DFT results

[r2SCAN+rVV10] NaGdTe2 (R-3m, No. 166): electron effective mass = 0.55 m0
[r2SCAN+rVV10] C12H16N4NiO4S (C2/c, No. 15): electron effective mass = 11.00 m0
[r2SCAN+U] ZnFe3O(PO4)3 (P21/m): electron effective mass = 12.00 m0
[r2SCAN+rVV10] C13H8BrNOS (P21, No. 4): electron effective mass = 34.00 m0
[r2SCAN+rVV10] FrK2Ag3Bi2 (R-3m, No. 166): electron effective mass = 0.24 m0
[r²SCAN] ZnIn2S4 (I-42m, No. 121): electron effective mass = 0.22 m0
[r²SCAN] RbCuSb2Se4·H2O (Pnma, No. 62): electron effective mass = 0.23 m0
[r²SCAN] Li3SbSe3 (R3c, No. 161): electron effective mass = 0.59 m0
[r²SCAN] Sr2GdOsO6 (C2/m, No. 12): electron effective mass = 0.80 m0
[r2SCAN+U+rVV10] CsBiMn2Br8 (R32): electron effective mass = 5.90 m0
[r2SCAN+rVV10] C14H16NiO2P2Se4 (P-1, No. 2): electron effective mass = 3.30 m0
[r²SCAN] HgZr(AsO4)2 (C2/m): electron effective mass = 0.67 m0
[r2SCAN+U] V3O4F2 (P21): electron effective mass = 11.00 m0
[r2SCAN+rVV10] C16H18N2O (P-1): electron effective mass = 18.00 m0
[r²SCAN] K2Tl2MnO6 (C2/m, No. 12): electron effective mass = 0.52 m0
[r2SCAN+rVV10] SrCd(OH)2Cl2 (P3m1, No. 156): electron effective mass = 0.47 m0